Simulation summary

Crystal	Space group	Functional	Result
Hf4MnIn3	P4/mmm, no. 123	DFT-r2SCAN	(ρλ)_max (worst transport axis) 37.7 ×10⁻¹⁶ Ω m²; transport spin polarisation 19 %
Y4AlS3	Cmmm	DFT-r2SCAN	(ρλ)_max (worst transport axis) 29.2 ×10⁻¹⁶ Ω m²
Y2IrAg	P4/mmm, no. 123	DFT-r2SCAN	(ρλ)_max (worst transport axis) 11.6 ×10⁻¹⁶ Ω m²
Ba6Mg5Zn	Cmmm, no. 65	DFT-r2SCAN	(ρλ)_max (worst transport axis) 26.3 ×10⁻¹⁶ Ω m²
Sc3Mg3Ag2	Pmmm, no. 47	DFT-r2SCAN	(ρλ)_max (worst transport axis) 17.5 ×10⁻¹⁶ Ω m²
BaPt2Zn3	Cmcm, no. 63	DFT-r2SCAN	(ρλ)_max (worst transport axis) 31.6 ×10⁻¹⁶ Ω m²
MnRu4Al5	P4/mmm, no. 123	DFT-r2SCAN	(ρλ)_max (worst transport axis) 22.7 ×10⁻¹⁶ Ω m²
Mg3ZnIn2	Ibam, no. 72	DFT-r2SCAN	(ρλ)_max (worst transport axis) 19.7 ×10⁻¹⁶ Ω m²
Sc3RhGa5	P-62m	DFT-r2SCAN	(ρλ)_max (worst transport axis) 24.0 ×10⁻¹⁶ Ω m²
UMn4Al8	I4/mmm, no. 139	DFT-r2SCAN	(ρλ)_max (worst transport axis) 20.2 ×10⁻¹⁶ Ω m²; transport spin polarisation 34 %
Mg3RhGa2	Immm, no. 71	DFT-r2SCAN	(ρλ)_max (worst transport axis) 14.3 ×10⁻¹⁶ Ω m²
Ti3CoZn2	P4/mmm, no. 123	DFT-r2SCAN	(ρλ)_max (worst transport axis) 30.8 ×10⁻¹⁶ Ω m²; transport spin polarisation 35 %
Sc5Ni4In	P4/mmm, no. 123	DFT-r2SCAN	(ρλ)_max (worst transport axis) 18.3 ×10⁻¹⁶ Ω m²
Ba2CuGa7	P4mm, no. 99	DFT-r2SCAN	(ρλ)_max (worst transport axis) 39.0 ×10⁻¹⁶ Ω m²
Ta3Rh5	Cmmm, no. 65	DFT-r2SCAN	(ρλ)_max (worst transport axis) 18.2 ×10⁻¹⁶ Ω m²
Sc5FeZn4	P4/mmm, no. 123	DFT-r2SCAN	(ρλ)_max (worst transport axis) 39.7 ×10⁻¹⁶ Ω m²
CaY2Cu	P4/mmm	DFT-r2SCAN	(ρλ)_max (worst transport axis) 21.3 ×10⁻¹⁶ Ω m²
MgFe4Sn6	I-42m	DFT-r2SCAN	(ρλ)_max (worst transport axis) 53.6 ×10⁻¹⁶ Ω m²
Ta6Cr5Fe	Immm, no. 71	DFT-r2SCAN	(ρλ)_max (worst transport axis) 11.1 ×10⁻¹⁶ Ω m²; transport spin polarisation -14 %
BaMg3Ga	P21/m	DFT-r2SCAN	(ρλ)_max (worst transport axis) 50.4 ×10⁻¹⁶ Ω m²
MgZr12Al3	P4/mmm, no. 123	DFT-r2SCAN	(ρλ)_max (worst transport axis) 17.7 ×10⁻¹⁶ Ω m²
Cs3YTh2S6	C2/m, no. 12	r2SCAN+rVV10	(ρλ)_max (worst transport axis) 66.0 ×10⁻¹⁶ Ω m²
Pd5S2	C2/c, no. 15	DFT-r2SCAN	(ρλ)_max (worst transport axis) 29.2 ×10⁻¹⁶ Ω m²
La8Bi3Sb3	C2, no. 5	r2SCAN+rVV10	(ρλ)_max (worst transport axis) 41.8 ×10⁻¹⁶ Ω m²; transport spin polarisation 7 %
Zr6PdIn	I4/mmm	DFT-r2SCAN	(ρλ)_max (worst transport axis) 37.8 ×10⁻¹⁶ Ω m²
Tb2Ru3Ge5	Ibam	DFT-r2SCAN	(ρλ)_max (worst transport axis) 212 ×10⁻¹⁶ Ω m²
Ta3Mn8Si	P3m1, no. 156	DFT-r2SCAN	(ρλ)_max (worst transport axis) 37.8 ×10⁻¹⁶ Ω m²
Y5P4Te	Immm, no. 71	DFT-r2SCAN	(ρλ)_max (worst transport axis) 53.9 ×10⁻¹⁶ Ω m²
WMo5	C2/m, no. 12	DFT-r2SCAN	(ρλ)_max (worst transport axis) 7.78 ×10⁻¹⁶ Ω m²
Zr2Fe2Al	Cmmm	DFT-r2SCAN	(ρλ)_max (worst transport axis) 28.3 ×10⁻¹⁶ Ω m²; transport spin polarisation 26 %
LaRhGeO	P4/nmm, no. 129	DFT-r2SCAN	(ρλ)_max (worst transport axis) 122 ×10⁻¹⁶ Ω m²
MoGaAl	P-1, no. 2	DFT-r2SCAN	(ρλ)_max (worst transport axis) 69.4 ×10⁻¹⁶ Ω m²